[transition-state theory on optB88-vdW//r2SCAN+rVV10] TiN(111), with a full layer of O in the places of the next N, and H on one O in three, carrying the product of O-H* + Ru(acac)2(CO)2 → O-Ru(acac)(CO)2* + Hacac, reaction Ru(acac)(CO)2* + H2 → RuH(CO)2* + Hacac, supercell area 1.62 nm², p_gas = 10 Pa (remark: not checked against measurements; the precursor's own reaction is doubtful): kB T² d ln k/dT for the reaction from the adsorbed state at 250 °C = 1.12 eV, log k (base 10, k in s⁻¹) for the surface reaction from the adsorbed state at 250 °C = -0.6, log10 of the back-reaction rate constant in s⁻¹ at 250 °C = 9.4, log10 of the reaction probability at 250 °C = -13.4
[transition-state theory on HSE06-D3(BJ)//r2SCAN+rVV10] a-HfO2 with a surface OH coverage of 6.7 per nm², reaction O-[C4H12NSi]* + Hf(OiPr)4 → O-Hf(OiPr)3* + [C4H12NSi]OiPr (Hf(OiPr)4 = tetraisopropoxohafnium) at a full inhibitor layer of bis(dimethylamino)dimethylsilane (bound by SiMe2(NMe2)2 + H* → SiC4H12N* + C2H7N; 1.7 per nm²), supercell area 1.19 nm², p_gas = 10 Pa (remark: not checked against measurements; crowded by its periodic images; one patch of a glass that a learned potential made; with estimated vibrations): log k (base 10, k in s⁻¹) for the surface reaction from the adsorbed state at 250 °C = -9.6